According to ωB97X-D3(BJ), the gas-phase ligand exchange MoHCp(CO)3 + AlCl3 → MoHCl(CO)3 + AlCpCl2 has a Mo-C distance (reacting bond in the first reactant) of 2.31 Å, a Mo-C Mayer bond order (reacting bond in the first reactant) of 1.96, a Hirshfeld charge on the Mo in the first reactant of 0.30 e, a Al-Cl distance (reacting bond in the second reactant) of 2.07 Å, a Al-Cl Mayer bond order (reacting bond in the second reactant) of 1.27 and a Hirshfeld charge on the Al in the second reactant of 0.54 e.